{"formula": "B1 F2", "sg": "P4_2/mnm", "xc": "r2SCAN+rVV10", "energy relative to the P21/c structure [meV/atom]": 1271}